Simulation summary

Crystal  System  Functional  Remark  φ (uncoated substrate) [eV]
Nb(110) (clean surface)  ordered monolayer of the thiol C8H18S (R-SH → RS* + ½ H2, R = octyl), 1-molecule cell, 4.34 molecules/nm²  optB88-vdW on rev-vdW-DF2 geometries  not checked against measurements; noisy by about 0.05 eV  4.71
Al(111) (clean surface)  ordered monolayer of the amine C8H19N (R-NH2 → RNH2*, R = octyl), 1-molecule cell, 4.84 molecules/nm²  BEEF-vdW on rev-vdW-DF2 geometries  not checked against measurements  4.32
Ir(111) (clean surface)  ordered monolayer of the alkyne C10H18 (R-C≡CH → RCC* + ½ H2, R = octyl), 1-molecule cell, 5.24 molecules/nm²  rev-vdW-DF2  not checked against measurements  5.79
Ta(110) (clean surface)  ordered monolayer of the carboxylic acid C8H8O2 (R-COOH → RCOO* + ½ H2, R = benzyl), 2-molecule cell, 5.21 molecules/nm²  r²SCAN+rVV10 on rev-vdW-DF2 geometries  not checked against measurements  5.00
unmodified NiAl (110) surface  ordered monolayer of the carboxylic acid C12H25NO2 (R-COOH → RCOO* + ½ H2, R = 11-aminoundecyl), 2-molecule cell, 3.46 molecules/nm²  optB88-vdW on rev-vdW-DF2 geometries  not checked against measurements; noisy by about 0.05 eV  4.88
bare θ-TaN(0001), ending in Ta  ordered monolayer of the thiol C12H26S (R-SH → RS* + ½ H2, R = dodecyl), 1-molecule cell, 4.48 molecules/nm²  rev-vdW-DF2  not checked against measurements  5.31
unmodified RuAl (110) surface  ordered monolayer of the phosphonic acid C18H39O3P (R-PO(OH)2 → RPO3H* + ½ H2, R = octadecyl), 2-molecule cell, 3.19 molecules/nm²  optB88-vdW on rev-vdW-DF2 geometries  not checked against measurements; r2SCAN+rVV10's magnetism here may be an artefact; noisy by about 0.05 eV  4.92
Au(111) (clean surface)  ordered monolayer of the carboxylic acid C7H5F9O2 (R-COOH → RCOO* + ½ H2, R = 1H,1H,2H,2H-perfluorohexyl), 1-molecule cell, 2.75 molecules/nm²  optB88-vdW on rev-vdW-DF2 geometries  not checked against measurements; noisy by about 0.05 eV; without the herringbone reconstruction  5.49
unmodified RuO2 (110) surface  ordered monolayer of the alcohol C4H10O (R-OH → RO* + H*, R = butyl, H* on a surface anion), 2-molecule cell, 3.4 molecules/nm²  BEEF-vdW on rev-vdW-DF2 geometries  not checked against measurements; r2SCAN+rVV10's magnetism here may be an artefact  5.79
Ti(0001) (clean surface)  ordered monolayer of the phosphonic acid C12H27O3P (R-PO(OH)2 → RPO3H* + ½ H2, R = dodecyl), 1-molecule cell, 4.49 molecules/nm²  r²SCAN+rVV10 on rev-vdW-DF2 geometries  not checked against measurements; r2SCAN+rVV10's magnetism here may be an artefact  4.62
bare WC(0001), ending in W  ordered monolayer of the carboxylic acid C5H10O2 (R-COOH → RCOO* + ½ H2, R = butyl), 2-molecule cell, 5.47 molecules/nm²  r²SCAN+rVV10 on rev-vdW-DF2 geometries  not checked against measurements  5.15
Ag(111) (clean surface)  ordered monolayer of the thiol C6HF5S (R-SH → RS* + ½ H2, R = pentafluorophenyl), 2-molecule cell, 3.97 molecules/nm²  BEEF-vdW on rev-vdW-DF2 geometries  not checked against measurements  4.67
Ni(111) (clean surface)  ordered monolayer of the amine C8H19N (R-NH2 → RNH2*, R = octyl), 1-molecule cell, 3.85 molecules/nm²  optB88-vdW on rev-vdW-DF2 geometries  not checked against measurements; noisy by about 0.05 eV  5.39
Pt(111) (clean surface)  ordered monolayer of the sulfonic acid C4H10O3S (R-SO3H → RSO3* + ½ H2, R = butyl), 1-molecule cell, 5 molecules/nm²  rev-vdW-DF2  not checked against measurements  5.99
bare β-Mo2N(001)  ordered monolayer of the carboxylic acid C13H26O2 (R-COOH → RCOO* + ½ H2, R = dodecyl), 2-molecule cell, 3.69 molecules/nm²  r²SCAN+rVV10 on rev-vdW-DF2 geometries  not checked against measurements; r2SCAN+rVV10's magnetism here may be an artefact  3.80
Rh(111) (clean surface)  ordered monolayer of the thiol C6H6S (R-SH → RS* + ½ H2, R = phenyl), 2-molecule cell, 4.02 molecules/nm²  BEEF-vdW on rev-vdW-DF2 geometries  not checked against measurements  5.36
Mo(110) (clean surface)  ordered monolayer of the phosphonic acid C6H2F5O3P (R-PO(OH)2 → RPO3H* + ½ H2, R = pentafluorophenyl), 2-molecule cell, 3.58 molecules/nm²  optB88-vdW on rev-vdW-DF2 geometries  not checked against measurements; noisy by about 0.05 eV  4.84